| formula | symmetry | case | method | theoretical smallest direct gap [eV] |
|---|---|---|---|---|
| CaMg2Bi2 | P-3m1 | (0001) surface, 22.8 Å film | PW91 | 0.642 |